amorphous InGaZnO4 of low density (4.75 g/cm³), O vacancy (charge +1; the missing O was bonded to 1 In, 1 Ga and 1 Zn; nearest metals In at 1.8 Å, Zn at 2.0 Å, Ga at 2.8 Å, In at 3.6 Å and Zn at 4.0 Å); r²SCAN (remark: not checked against measurements; a learned potential made the glass; this form is never the stable one in HSE06); standard deviation of the full EPR spectrum due to In, Ga and H hyperfine splittings: 410.4 mT; RMS field spread σ<sub>B</sub> of the whole In, Ga and H EPR hyperfine pattern about its center of gravity (largest single-nucleus contribution excluded): 2.3 mT; spin PR (fraction of the ~170-atom supercell): 0.032